Calculated properties

Q: What does SevenNet-l3i5 (machine-learned potential) give for monoclinic CsRbLi4Cl6 (No. 12) (-0.5% equibiaxial strain in (001))?
A: The strain-induced change in total energy is 0.175 meV/atom and the mean biaxial stress (tension positive) is -0.230 GPa.

Q: What does PBE give for orthorhombic TiVGe2 (No. 25)?
A: The density of electronic states g(E) within roughly 0.2 eV on either side of the Fermi level is 0.670 states/eV per atom and the mean carrier speed at the Fermi energy is 3.906 10⁵ m/s.

Task: estimate the SevenNet-l3i5 (machine-learned potential) result for SnPbZrNbO6 (Imm2) (+3% uniaxial strain along [100]).
Answer: V/N 14.7 Å^3/atom

Task: estimate the PBEsol result for ZnSnPSb (I212121).
Answer: V/N 26.3 Å^3/atom

Task: estimate the PW91 result for trigonal ordered Sn0.25Si0.75 (No. 156) (-1.6% equibiaxial strain in (0001)).
Answer: V/N 23.7 Å^3/atom

Q: What does PBEsol give for Cu3Au-type PtCu3?
A: The polarization-averaged intraband plasma energy is 6.649 eV, the (ρλ)_avg over directions is 8.651 10⁻¹⁶ Ω m², the polycrystalline Poisson's ratio ν (Hill average) is 0.352, the longitudinal sound velocity v_l (polycrystalline) is 4.679 km s⁻¹, the S-wave velocity of the polycrystalline material is 2.235 km s⁻¹ and the Debye temperature from elastic constants is 323.7 K.

Task: estimate the SevenNet-l3i5 (machine-learned potential) result for rhombohedral N2OI (No. 166) (remark: doubtful: it includes the strain energy of another functional's geometry).
Answer: enthalpy of formation 1.98 eV atom⁻¹

Task: estimate the PBEsol result for cubic Zr4C3N (No. 221) (with the lattice vectors of Ti4C3N) (remark: doubtful).
Answer: density of electronic states g(E) within roughly 0.2 eV on either side of the Fermi level 0.167 states/eV per atom

Task: estimate the PBEsol result for trigonal ordered Mg0.5Zn0.5O (No. 164) (uniaxially strained by +1.2% along [11-20]).
Answer: V/N 9.6 Å^3/atom

Task: estimate the PBE result for monoclinic Ga3AlP3As (No. 8) (+3% biaxial strain in (010), no Poisson relaxation).
Answer: orientationally averaged effective hole mass (harmonic average) 0.145 m0, strain-induced change in total energy 21.20 meV/atom and mean biaxial stress (tension positive) 4.854 GPa

Task: estimate the WC result for tetragonal Cu2ZnPbS4 (No. 121).
Answer: density of electronic states g(E) within roughly 0.2 eV on either side of the Fermi level 0.282 states/eV per atom

Q: What does rev-vdW-DF2 give for 2H-WSe2?
A: The bulk elastic modulus is 50 GPa.
Measurements on it find a bulk modulus of 72 GPa.